Calculated properties

the gas-phase ligand exchange Ni(CH2CHCH2)Cp + Ga(CH3)3 → Ni(CH3)Cp + Ga(CH2CHCH2)(CH3)2 was studied in ωB97X-D3(BJ), where its reacting Ni-C bond length in reactant 1 equals 1.94 angstrom, its Ni-C Mayer BO (reacting bond, reactant 1) equals 1.96, its Hirshfeld charge q_Ni in reactant 1 equals 0.10 e, its Ga–C bond length (reacting bond, second reactant) equals 1.97 angstrom, its Mayer's bond order for the reacting gallium-carbon bond in the second-listed reactant equals 1.03 and its Hirshfeld (stockholder) charge of gallium in the second reactant equals 0.52 e.